Computed values

Formula, Space group, System, Method, Remark, Result
In3GaSbPAs2, "Cm, #8", -, DFT-LDA, -, volume 27 Å³/atom
Ra2SrBr6, P-62m, -, DFT (PBEsol), -, elastic Debye temperature 163.1 K
WNi6Zn, "P4/mmm, #123", "+2% (001) biaxial strain, out-of-plane dimension fixed", r2SCAN meta-GGA, without LO-TO splitting, highest zone-center phonon 262 cm-1
Rb2CaPbO4, "P2/m, #10", -, SevenNet-l3i5 (machine-learned potential), -, bulk modulus 65 GPa